Calculated properties

Mg2Ag3Zn4 in #12 by DFT (r2SCAN) -> C46 1.3 GPa